Calculated properties

Crystal	Space group	System	Method	Remark	Substitution energy [eV]
intermetallic IrPtNi$_{4}$Al$_{6}$	P1, no. 1	Hg$_{Al}$ (site 4 of 6), substitution level 1/18	HSE06	-	2.33
barium iridium phosphide (BaIrP)	P2$_{1}$3, no. 198	Se$_{P}$, substitution level 1/8	SCAN+rVV10	doubtful: it includes the strain energy of another functional's geometry	0.34
LaVO$_{4}$ (lanthanum vanadate)	P2$_{1}$/c, no. 14	Gd$_{V}$, substitution level 1/4	r²SCAN	doubtful: it includes the strain energy of another functional's geometry	3.93
cesium tin antimonide (CsSnSb)	P6$_{3}$mc, no. 186	Te$_{Sb}$, substitution level 1/8	MACE-MPA-0 (machine-learned potential)	-	-0.50
barium lanthanum tantalum oxide (Ba$_{2}$LaTaO$_{6}$)	C2/m, no. 12	Sc$_{Ta}$, substitution level 1/4	r2SCAN+rVV10	-	4.73
TiSi4TaC6	P3m1	Ge substituting for Si (site 1 of 4), 1 in 16	MACE-MPA-0 (machine-learned potential)	-	1.03
manganese iron bromide (MnFeBr$_{4}$)	R-3m, no. 166	Te$_{Br}$ (next to 3 Mn), substitution level 1/16	r2SCAN+rVV10	doubtful: the cells may be in different spin or electronic states, so their differences needn't come from the stated change	2.09
lithium magnesium manganese fluoride (Li$_{2}$MgMnF$_{6}$)	R3, no. 146	Cd$_{Li}$ (site 1 of 2), substitution level 1/8	WC	doubtful: it includes the strain energy of another functional's geometry	5.01